First-principles data

With HSE06@PBE, we obtain for In6Ga6TeS2Se9 in P31m, no. 157 (under biaxial strain of +3.6% in the (0001) plane, other dimensions fixed) a calculated lowest direct band-gap energy E_dir of 0.375 eV.

Calculations on SnSiGe2 in Pmm2 with PBEsol yield an atomic volume of 24.9 Å³ per atom.

Calculations on ordered Rb0.5Li0.5F in C2/c, no. 15 (+1.6% uniaxial strain parallel to [100]) with MACE-MPA-0 (machine-learned potential) yield an E_strained − E_unstrained of 0.594 meV atom⁻¹ and an axial stress under uniaxial loading (tensile positive) of 0.698 GPa.

With vdW-DF-cx, we obtain for ordered PbZr0.5Hf0.5O3 in Pmm2, no. 25 (at the lattice parameters of Pb2ZrTiO6) a calculated lowest direct band-gap energy E_dir of 2.761 eV.

With r2SCAN, we obtain for cobalt monoboride in Cmcm, no. 63 (+2.4% uniaxial strain parallel to [100]) a D(EF) of 0.327 states/eV per atom, a mean Fermi velocity ⟨vF⟩ of 3.232 10⁵ m/s, an E_strained − E_unstrained of 3.942 meV atom⁻¹ and an axial stress under uniaxial loading (tensile positive) of 6.879 GPa.

With PBEsol, we obtain for LaMnZn2 in P4/mmm, no. 123 an atomic volume of 18.3 Å³ per atom.

With r2SCAN, we obtain for In2Al4PAs5 in Cm, no. 8 (remark: doubtful: it includes the strain energy of another functional's geometry) a ΔHf of -0.55 eV atom⁻¹.

Calculations on gamma-triphosphorus pentanitride ((001) biaxial strain, ε = -1.2%) with revTPSS yield a hole eff. mass (directional harmonic avg.) of 1.005 m₀.

With LDA, we obtain for InAl2P3 in P3m1, no. 156 a crystal density of 3.349 g/cm³, a ⟨dNN⟩ of 2.377 Å, a lattice parameter a of 3.939 Å, a cell parameter along the c axis of 9.658 Å and an average distance from the P site to its 4 nearest neighbors of 2.414 Å.

Calculations on ScCd in Pm-3m, no. 221 (at the lattice parameters of AuCd) with PET-OMat-S (machine-learned potential) (remark: without LO-TO splitting) yield a highest-frequency Γ mode without LO–TO splitting of 210 1/cm.

Calculations on ordered Sn0.5Si1.5GeC in Cm, no. 8 (-2% uniaxial strain parallel to [001]) with PBEsol yield a density of states within about 0.2 eV of the Fermi energy of 0.086 states/eV per atom, an E_strained − E_unstrained of 3.872 meV atom⁻¹ and an axial stress under uniaxial loading (tensile positive) of -3.744 GPa.

Calculations on TiMo in C2/m, no. 12 with PBEsol yield a density of states within about 0.2 eV of the Fermi energy of 1.166 states/eV per atom and a mean Fermi velocity ⟨vF⟩ of 3.553 10⁵ m/s.